Formula; Space group; System; Method; Remark; Net spin moment of the cell [μB]; Largest spin moment on one atom [μB]
CsPbBr3 (cesium lead tribromide); No. 167; Bi_Pb center, sublattice concentration 1/6; DSH; doubtful; 0.500; 0.129